DFT results

Calculations on amorphous Si54Na30Zr16 oxide with r2SCAN+rVV10 (remark: a learned potential made the glass; this method failed its lab check; its conductivities tend to be low) yield a vibrational thermal conductivity at 100 K in the Allen–Feldman model of 0.394 W/(m K), a vibrational thermal conductivity at 150 K in the Allen–Feldman model of 0.519 W/(m K), a vibrational thermal conductivity at 200 K in the Allen–Feldman model of 0.600 W/(m K), a vibrational thermal conductivity at 250 K in the Allen–Feldman model of 0.656 W/(m K), a vibrational thermal conductivity at 400 K in the Allen–Feldman model of 0.755 W/(m K) and a vibrational thermal conductivity at 500 K in the Allen–Feldman model of 0.792 W/(m K).
With r2SCAN+rVV10, we obtain for S67Sb33 glass (remark: a learned potential made the glass; this method failed its lab check; its conductivities tend to be low) a vibrational thermal conductivity at 100 K in the Allen–Feldman model of 0.159 W/(m K), a vibrational thermal conductivity at 150 K in the Allen–Feldman model of 0.179 W/(m K), a vibrational thermal conductivity at 200 K in the Allen–Feldman model of 0.188 W/(m K), a vibrational thermal conductivity at 250 K in the Allen–Feldman model of 0.194 W/(m K), a vibrational thermal conductivity at 400 K in the Allen–Feldman model of 0.201 W/(m K) and a vibrational thermal conductivity at 500 K in the Allen–Feldman model of 0.202 W/(m K).
With r2SCAN+rVV10, we obtain for HfO2-Al2O3-SiO2 glass (molar ratio 81.8:10.5:7.7) (remark: a learned potential made the glass; this method failed its lab check; its conductivities tend to be low) a vibrational thermal conductivity at 600 K in the Allen–Feldman model of 0.991 W/(m K).
Calculations on amorphous Al61Zr25Ti14 oxide with r2SCAN+rVV10 (remark: a learned potential made the glass; this method failed its lab check; its conductivities tend to be low) yield a vibrational thermal conductivity at 100 K in the Allen–Feldman model of 0.487 W/(m K), a vibrational thermal conductivity at 150 K in the Allen–Feldman model of 0.744 W/(m K), a vibrational thermal conductivity at 200 K in the Allen–Feldman model of 0.942 W/(m K), a vibrational thermal conductivity at 250 K in the Allen–Feldman model of 1.09 W/(m K), a vibrational thermal conductivity at 400 K in the Allen–Feldman model of 1.33 W/(m K) and a vibrational thermal conductivity at 500 K in the Allen–Feldman model of 1.41 W/(m K).
Calculations on Si0.5H0.4N0.1 glass (1.798 g/cm3) with r2SCAN+rVV10 (remark: a learned potential made the glass; the alloy has partly unmixed; this method failed its lab check; its conductivities tend to be low) yield a vibrational thermal conductivity at 600 K in the Allen–Feldman model of 0.457 W/(m K).
With r2SCAN+rVV10, we obtain for amorphous Ge35Sb21Se44 (remark: a learned potential made the glass; this method failed its lab check; its conductivities tend to be low) a vibrational thermal conductivity at 600 K in the Allen–Feldman model of 0.178 W/(m K).
Calculations on Al2O3-SiO2-TiO2 glass (molar ratio 43.9:36:20.1) with r2SCAN+rVV10 (remark: a learned potential made the glass; this method failed its lab check; its conductivities tend to be low) yield a vibrational thermal conductivity at 100 K in the Allen–Feldman model of 0.490 W/(m K), a vibrational thermal conductivity at 150 K in the Allen–Feldman model of 0.746 W/(m K), a vibrational thermal conductivity at 200 K in the Allen–Feldman model of 0.940 W/(m K), a vibrational thermal conductivity at 250 K in the Allen–Feldman model of 1.08 W/(m K), a vibrational thermal conductivity at 400 K in the Allen–Feldman model of 1.33 W/(m K) and a vibrational thermal conductivity at 500 K in the Allen–Feldman model of 1.41 W/(m K).
Calculations on ZnO-WO3-GeO2 glass (molar ratio 62:20:18) with r2SCAN+rVV10 (remark: a learned potential made the glass; this method failed its lab check; its conductivities tend to be low) yield a vibrational thermal conductivity at 100 K in the Allen–Feldman model of 0.394 W/(m K), a vibrational thermal conductivity at 150 K in the Allen–Feldman model of 0.498 W/(m K), a vibrational thermal conductivity at 200 K in the Allen–Feldman model of 0.565 W/(m K), a vibrational thermal conductivity at 250 K in the Allen–Feldman model of 0.611 W/(m K), a vibrational thermal conductivity at 400 K in the Allen–Feldman model of 0.686 W/(m K) and a vibrational thermal conductivity at 500 K in the Allen–Feldman model of 0.709 W/(m K).
With r2SCAN+rVV10, we obtain for amorphous Ta50Ti50 oxide (remark: a learned potential made the glass; this method failed its lab check; its conductivities tend to be low) a vibrational thermal conductivity at 600 K in the Allen–Feldman model of 1.01 W/(m K).
Calculations on Al2O3-SiO2-Y2O3-P2O5 glass (molar ratio 23.1:46.2:20:10.8) with r2SCAN+rVV10 (remark: a learned potential made the glass; this method failed its lab check; its conductivities tend to be low) yield a vibrational thermal conductivity at 100 K in the Allen–Feldman model of 0.395 W/(m K), a vibrational thermal conductivity at 150 K in the Allen–Feldman model of 0.539 W/(m K), a vibrational thermal conductivity at 200 K in the Allen–Feldman model of 0.639 W/(m K), a vibrational thermal conductivity at 250 K in the Allen–Feldman model of 0.710 W/(m K), a vibrational thermal conductivity at 400 K in the Allen–Feldman model of 0.833 W/(m K) and a vibrational thermal conductivity at 500 K in the Allen–Feldman model of 0.875 W/(m K).
Calculations on amorphous Hf59Al41 oxide with r2SCAN+rVV10 (remark: a learned potential made the glass; this method failed its lab check; its conductivities tend to be low) yield a vibrational thermal conductivity at 100 K in the Allen–Feldman model of 0.381 W/(m K), a vibrational thermal conductivity at 150 K in the Allen–Feldman model of 0.563 W/(m K), a vibrational thermal conductivity at 200 K in the Allen–Feldman model of 0.710 W/(m K), a vibrational thermal conductivity at 250 K in the Allen–Feldman model of 0.822 W/(m K), a vibrational thermal conductivity at 400 K in the Allen–Feldman model of 1.01 W/(m K) and a vibrational thermal conductivity at 500 K in the Allen–Feldman model of 1.07 W/(m K).
Calculations on ZnO-GeO2-WO3 glass (molar ratio 71:15:14) with r2SCAN+rVV10 (remark: a learned potential made the glass; this method failed its lab check; its conductivities tend to be low) yield a vibrational thermal conductivity at 600 K in the Allen–Feldman model of 0.739 W/(m K).
Calculations on In2O3-SiO2 glass (molar ratio 66.7:33.3) with r2SCAN+rVV10 (remark: a learned potential made the glass; this method failed its lab check; its conductivities tend to be low) yield a vibrational thermal conductivity at 100 K in the Allen–Feldman model of 0.402 W/(m K), a vibrational thermal conductivity at 150 K in the Allen–Feldman model of 0.515 W/(m K), a vibrational thermal conductivity at 200 K in the Allen–Feldman model of 0.590 W/(m K), a vibrational thermal conductivity at 250 K in the Allen–Feldman model of 0.641 W/(m K), a vibrational thermal conductivity at 400 K in the Allen–Feldman model of 0.721 W/(m K) and a vibrational thermal conductivity at 500 K in the Allen–Feldman model of 0.745 W/(m K).
With r2SCAN+rVV10, we obtain for amorphous C95Si5 at 2.289 g/cm³ (remark: a learned potential made the glass; this method failed its lab check; its conductivities tend to be low) a vibrational thermal conductivity at 600 K in the Allen–Feldman model of 2.41 W/(m K).
Calculations on amorphous Al53Si28Li11Sr8 oxide with r2SCAN+rVV10 (remark: a learned potential made the glass; this method failed its lab check; its conductivities tend to be low) yield a vibrational thermal conductivity at 100 K in the Allen–Feldman model of 0.458 W/(m K), a vibrational thermal conductivity at 150 K in the Allen–Feldman model of 0.674 W/(m K), a vibrational thermal conductivity at 200 K in the Allen–Feldman model of 0.830 W/(m K), a vibrational thermal conductivity at 250 K in the Allen–Feldman model of 0.943 W/(m K), a vibrational thermal conductivity at 400 K in the Allen–Feldman model of 1.13 W/(m K) and a vibrational thermal conductivity at 500 K in the Allen–Feldman model of 1.20 W/(m K).
With r2SCAN+rVV10, we obtain for La2O3-HfO2-SiO2 glass (molar ratio 52.7:27.5:19.8) (remark: a learned potential made the glass; this method failed its lab check; its conductivities tend to be low) a vibrational thermal conductivity at 100 K in the Allen–Feldman model of 0.399 W/(m K), a vibrational thermal conductivity at 150 K in the Allen–Feldman model of 0.524 W/(m K), a vibrational thermal conductivity at 200 K in the Allen–Feldman model of 0.607 W/(m K), a vibrational thermal conductivity at 250 K in the Allen–Feldman model of 0.661 W/(m K), a vibrational thermal conductivity at 400 K in the Allen–Feldman model of 0.741 W/(m K) and a vibrational thermal conductivity at 500 K in the Allen–Feldman model of 0.764 W/(m K).
Calculations on amorphous Ge26Si23Te51 with r2SCAN+rVV10 (remark: a learned potential made the glass; this method failed its lab check; its conductivities tend to be low) yield a vibrational thermal conductivity at 100 K in the Allen–Feldman model of 0.127 W/(m K), a vibrational thermal conductivity at 150 K in the Allen–Feldman model of 0.133 W/(m K), a vibrational thermal conductivity at 200 K in the Allen–Feldman model of 0.136 W/(m K), a vibrational thermal conductivity at 250 K in the Allen–Feldman model of 0.138 W/(m K), a vibrational thermal conductivity at 400 K in the Allen–Feldman model of 0.139 W/(m K) and a vibrational thermal conductivity at 500 K in the Allen–Feldman model of 0.140 W/(m K).
With r2SCAN+rVV10, we obtain for Te55Se23Ge22 glass (remark: a learned potential made the glass; this method failed its lab check; its conductivities tend to be low) a vibrational thermal conductivity at 600 K in the Allen–Feldman model of 0.125 W/(m K).
Calculations on Al0.5Si0.5O1.5N0.17 glass with r2SCAN+rVV10 (remark: a learned potential made the glass; this method failed its lab check; its conductivities tend to be low) yield a vibrational thermal conductivity at 600 K in the Allen–Feldman model of 1.37 W/(m K).
Calculations on Te56As29Se15 glass with r2SCAN+rVV10 (remark: a learned potential made the glass; this method failed its lab check; its conductivities tend to be low) yield a vibrational thermal conductivity at 100 K in the Allen–Feldman model of 0.125 W/(m K), a vibrational thermal conductivity at 150 K in the Allen–Feldman model of 0.129 W/(m K), a vibrational thermal conductivity at 200 K in the Allen–Feldman model of 0.131 W/(m K), a vibrational thermal conductivity at 250 K in the Allen–Feldman model of 0.131 W/(m K), a vibrational thermal conductivity at 400 K in the Allen–Feldman model of 0.132 W/(m K) and a vibrational thermal conductivity at 500 K in the Allen–Feldman model of 0.132 W/(m K).
Calculations on Se55As28Ge17 glass with r2SCAN+rVV10 (remark: a learned potential made the glass; this method failed its lab check; its conductivities tend to be low) yield a vibrational thermal conductivity at 100 K in the Allen–Feldman model of 0.129 W/(m K), a vibrational thermal conductivity at 150 K in the Allen–Feldman model of 0.137 W/(m K), a vibrational thermal conductivity at 200 K in the Allen–Feldman model of 0.141 W/(m K), a vibrational thermal conductivity at 250 K in the Allen–Feldman model of 0.143 W/(m K), a vibrational thermal conductivity at 400 K in the Allen–Feldman model of 0.145 W/(m K) and a vibrational thermal conductivity at 500 K in the Allen–Feldman model of 0.145 W/(m K).
With r2SCAN+rVV10, we obtain for Ta2O5-WO3-BaO-TiO2 glass (molar ratio 19.8:37.1:22.8:20.4) (remark: a learned potential made the glass; this method failed its lab check; its conductivities tend to be low) a vibrational thermal conductivity at 600 K in the Allen–Feldman model of 0.562 W/(m K).
Calculations on amorphous Ge35As33Te32 with r2SCAN+rVV10 (remark: a learned potential made the glass; this method failed its lab check; its conductivities tend to be low) yield a vibrational thermal conductivity at 100 K in the Allen–Feldman model of 0.151 W/(m K), a vibrational thermal conductivity at 150 K in the Allen–Feldman model of 0.160 W/(m K), a vibrational thermal conductivity at 200 K in the Allen–Feldman model of 0.164 W/(m K), a vibrational thermal conductivity at 250 K in the Allen–Feldman model of 0.166 W/(m K), a vibrational thermal conductivity at 400 K in the Allen–Feldman model of 0.168 W/(m K) and a vibrational thermal conductivity at 500 K in the Allen–Feldman model of 0.168 W/(m K).
With r2SCAN+rVV10, we obtain for Si0.44Al0.33Ca0.23O0.64N0.64 glass (remark: a learned potential made the glass; this method failed its lab check; its conductivities tend to be low) a vibrational thermal conductivity at 100 K in the Allen–Feldman model of 0.463 W/(m K), a vibrational thermal conductivity at 150 K in the Allen–Feldman model of 0.700 W/(m K), a vibrational thermal conductivity at 200 K in the Allen–Feldman model of 0.871 W/(m K), a vibrational thermal conductivity at 250 K in the Allen–Feldman model of 0.995 W/(m K), a vibrational thermal conductivity at 400 K in the Allen–Feldman model of 1.20 W/(m K) and a vibrational thermal conductivity at 500 K in the Allen–Feldman model of 1.27 W/(m K).
With r2SCAN+rVV10, we obtain for SiO2-Al2O3-MgO glass (molar ratio 61.3:22.7:16) (remark: a learned potential made the glass; this method failed its lab check; its conductivities tend to be low) a vibrational thermal conductivity at 600 K in the Allen–Feldman model of 1.25 W/(m K).
Calculations on B2O3-TiO2-Al2O3 glass (molar ratio 40.8:40:19.2) with r2SCAN+rVV10 (remark: a learned potential made the glass; this method failed its lab check; its conductivities tend to be low) yield a vibrational thermal conductivity at 100 K in the Allen–Feldman model of 0.417 W/(m K), a vibrational thermal conductivity at 150 K in the Allen–Feldman model of 0.580 W/(m K), a vibrational thermal conductivity at 200 K in the Allen–Feldman model of 0.697 W/(m K), a vibrational thermal conductivity at 250 K in the Allen–Feldman model of 0.784 W/(m K), a vibrational thermal conductivity at 400 K in the Allen–Feldman model of 0.941 W/(m K) and a vibrational thermal conductivity at 500 K in the Allen–Feldman model of 0.999 W/(m K).
With r2SCAN+rVV10, we obtain for In2O3-SiO2 glass (molar ratio 61.3:38.7) (remark: a learned potential made the glass; this method failed its lab check; its conductivities tend to be low) a vibrational thermal conductivity at 600 K in the Allen–Feldman model of 0.745 W/(m K).
With r2SCAN+rVV10, we obtain for Ta2O5-HfO2-TiO2 glass (molar ratio 53.8:26.2:20) (remark: a learned potential made the glass; this method failed its lab check; its conductivities tend to be low) a vibrational thermal conductivity at 600 K in the Allen–Feldman model of 0.831 W/(m K).
Calculations on amorphous Sn56Si23In21 oxide with r2SCAN+rVV10 (remark: a learned potential made the glass; this method failed its lab check; its conductivities tend to be low) yield a vibrational thermal conductivity at 600 K in the Allen–Feldman model of 0.781 W/(m K).
With r2SCAN+rVV10, we obtain for amorphous In12Se88 (remark: a learned potential made the glass; this method failed its lab check; its conductivities tend to be low) a vibrational thermal conductivity at 600 K in the Allen–Feldman model of 0.136 W/(m K).
Calculations on Al0.55Hf0.24Si0.21O1.09N0.42 glass with r2SCAN+rVV10 (remark: a learned potential made the glass; this method failed its lab check; its conductivities tend to be low) yield a vibrational thermal conductivity at 600 K in the Allen–Feldman model of 1.14 W/(m K).
Calculations on In2O3-ZnO-WO3-SnO2 glass (molar ratio 21.2:31.5:24.2:23) with r2SCAN+rVV10 (remark: a learned potential made the glass; this method failed its lab check; its conductivities tend to be low) yield a vibrational thermal conductivity at 600 K in the Allen–Feldman model of 0.789 W/(m K).